Computed values

## TiGeO3 (R-3), vacancy on the O sublattice
r²SCAN+rVV10, against HSE06's band edges results
defect donor level below the conduction band edge: 0.79 eV
trap depth of the deepest defect level, relative to the nearest band edge: 0.89 eV